[r2SCAN meta-GGA] TiBaF₆ (R3̄m): lowest zone-centre optic mode frequency (negative when imaginary) = -38.28 cm⁻¹, average electronic part of the relative permittivity = 2.530, long-wavelength index of refraction (isotropic average) = 1.591, ne − no = 0.043
[DFT (PBEsol)] ordered CdSe₀.₅Te₀.₅ (I4̄2d), under 1 GPa pressure: lowest zone-centre optic mode frequency (negative when imaginary) = 34.01 cm⁻¹
[PBE0] ordered Ga₀.₅Al₀.₅BP₂ (Pm): lowest zone-centre optic mode frequency (negative when imaginary) = 95.67 cm⁻¹
[optB88-vdW] hexagonal-diamond Ge (P63/mmc), +2% uniaxial strain along [1-100], other dimensions held: lowest zone-centre optic mode frequency (negative when imaginary) = 48.57 cm⁻¹
[MACE-MPA-0 (machine-learned potential)] B19 PtTi (Pmma), (001) in-plane biaxial strain of -2%: lowest zone-centre optic mode frequency (negative when imaginary) = 64.74 cm⁻¹
[HSE03] CoZn₂MnSe₄ (P4̄2m): lowest zone-centre optic mode frequency (negative when imaginary) = 64.76 cm⁻¹
[HSE06 hybrid DFT] Nb₂BAs (P6₃/mmc): lowest zone-centre optic mode frequency (negative when imaginary) = 130.8 cm⁻¹
[r2SCAN meta-GGA] ordered ZnSe₀.₂₅S₀.₅Te₀.₂₅ (Cm), uniaxial ε_[100] = +3.6%, ε⊥ = 0: lowest zone-centre optic mode frequency (negative when imaginary) = 55.87 cm⁻¹
[PET-MAD-S 1.6 (machine-learned potential)] Al₂Ga₄As₅Sb (P3m1): lowest zone-centre optic mode frequency (negative when imaginary) = 36.23 cm⁻¹, average lattice thermal conductivity at room temperature = 24.13 W m-1 K-1, phonon thermal conductivity κph in the plane normal to c at room temperature = 27.89 W m-1 K-1, c-axis component of the lattice thermal conductivity tensor at room temperature = 16.60 W m-1 K-1, direction-averaged lattice contribution to the thermal conductivity at room temperature with every element isotopically pure = 24.58 W m-1 K-1
[PET-OMAD-S (machine-learned potential)] InBNP (R3m): lowest zone-centre optic mode frequency (negative when imaginary) = 134.6 cm⁻¹
[HSEsol] Gd3AlC (Pm-3m): lowest zone-centre optic mode frequency (negative when imaginary) = 67.34 cm⁻¹
[MACE-MPA-0+D3(BJ) (machine-learned potential)] ordered AlSe₀.₂₅S₀.₇₅ (Cm), using the Ga₄SeS₃ cell parameters: lowest zone-centre optic mode frequency (negative when imaginary) = 71.40 cm⁻¹
[r2SCAN meta-GGA] anatase HfO₂ (I4₁/amd), uniaxial [001] strain of +2%: lowest zone-centre optic mode frequency (negative when imaginary) = 120.3 cm⁻¹, average lattice thermal conductivity at room temperature = 17.46 W m-1 K-1, phonon thermal conductivity κph in the plane normal to c at room temperature = 21.16 W m-1 K-1, c-axis component of the lattice thermal conductivity tensor at room temperature = 10.06 W m-1 K-1, direction-averaged lattice contribution to the thermal conductivity at room temperature with every element isotopically pure = 17.54 W m-1 K-1; vs experiment: unstrained HfO2 (monoclinic, P21/c): thermal conductivity = 1.14 W/(m K); unstrained HfO2 (phase not stated): thermal conductivity = 1.14 W/(m K) (298 to 698 K)
[DFT (PBEsol)] TaZrN2 (P-62m): lowest zone-centre optic mode frequency (negative when imaginary) = 132.1 cm⁻¹, e-ph resistivity at room temperature (I ∥ ab) = 18.40 μΩ cm, c-axis ρe-ph at room temperature = 38.22 μΩ cm, total EPC strength λ = 0.401, mean free path of electrons at room temperature = 5.324 nm
[r2SCAN meta-GGA] In2BiSbSe4 (P2/m): lowest zone-centre optic mode frequency (negative when imaginary) = -48.28 cm⁻¹
[r2SCAN meta-GGA] In₂CaB₂O₇ (R32), under 2 GPa pressure: lowest zone-centre optic mode frequency (negative when imaginary) = -99.37 cm⁻¹, average electronic part of the relative permittivity = 2.721, long-wavelength index of refraction (isotropic average) = 1.650, ne − no = -0.020
[r2SCAN meta-GGA] GeC (R3m), using the SiC cell parameters: lowest zone-centre optic mode frequency (negative when imaginary) = 81.88 cm⁻¹, average electronic part of the relative permittivity = 6.902, long-wavelength index of refraction (isotropic average) = 2.627, ne − no = 0.026
[BEEF-vdW] Si₂CSn (Fmm2), biaxially strained by +3% in the (010) plane, cell otherwise fixed: lowest zone-centre optic mode frequency (negative when imaginary) = 140.4 cm⁻¹
[DFT (PBEsol)] Al6As5Sb (P-4m2), at 3 GPa: lowest zone-centre optic mode frequency (negative when imaginary) = 50.08 cm⁻¹, average lattice thermal conductivity at room temperature = 29.82 W m-1 K-1, phonon thermal conductivity κph in the plane normal to c at room temperature = 33.68 W m-1 K-1, c-axis component of the lattice thermal conductivity tensor at room temperature = 22.10 W m-1 K-1, direction-averaged lattice contribution to the thermal conductivity at room temperature with every element isotopically pure = 29.99 W m-1 K-1
[DFT (PBEsol)] Ir₂BaSb₂ (I4/mmm): lowest zone-centre optic mode frequency (negative when imaginary) = 72.84 cm⁻¹, e-ph resistivity at room temperature (I ∥ ab) = 63.98 μΩ cm, c-axis ρe-ph at room temperature = 41.25 μΩ cm, total EPC strength λ = 0.615, mean free path of electrons at room temperature = 3.479 nm
[SevenNet-0 (machine-learned potential)] CuNiRu (P4mm), using the CoNiCu cell parameters: lowest zone-centre optic mode frequency (negative when imaginary) = 80.05 cm⁻¹
[DFT (PBEsol)] scheelite-type VScO₄ (I4₁/a), biaxially strained by +2% in the (110) plane, cell otherwise fixed: lowest zone-centre optic mode frequency (negative when imaginary) = 156.7 cm⁻¹, average electronic part of the relative permittivity = 6.055, long-wavelength index of refraction (isotropic average) = 2.461
[PET-OMAD-S+D3(BJ) (machine-learned potential)] coloradoite (HgTe), uniaxial [111] strain of +2%: lowest zone-centre optic mode frequency (negative when imaginary) = 117.2 cm⁻¹
[r2SCAN meta-GGA] Co₂SrP₂ (P3₂21), using the SrIr₂P₂ cell parameters: lowest zone-centre optic mode frequency (negative when imaginary) = 96.17 cm⁻¹
[PET-OMAD-S (machine-learned potential)] NaSr2TlCl6 (R3): lowest zone-centre optic mode frequency (negative when imaginary) = 42.97 cm⁻¹
[PET-OMat-S (machine-learned potential)] In₂Ni₆C (Fm3̄m): lowest zone-centre optic mode frequency (negative when imaginary) = 88.63 cm⁻¹
[DFT (PBEsol)] ordered Zr₀.₅Ti₀.₅C (P3̄m1): lowest zone-centre optic mode frequency (negative when imaginary) = -188.3 cm⁻¹
[rVV10] Ga₂Se₂Te (R3̄m), using the Sb₂Se₂Te cell parameters: lowest zone-centre optic mode frequency (negative when imaginary) = -87.67 cm⁻¹
[HSE12] PtMgSrGe₂ (I4̄m2), (001) in-plane biaxial strain of +0.75%: lowest zone-centre optic mode frequency (negative when imaginary) = 72.78 cm⁻¹
[DFT-LDA] Te (P3121): lowest zone-centre optic mode frequency (negative when imaginary) = 78.20 cm⁻¹
[DFT (PBEsol)] ZnCu₂Br₄ (I4̄2m): lowest zone-centre optic mode frequency (negative when imaginary) = 51.59 cm⁻¹
[r2SCAN meta-GGA] Ba3In2O6 (I4/mmm), +4.5% shear strain between [110] and [001]: lowest zone-centre optic mode frequency (negative when imaginary) = 59.68 cm⁻¹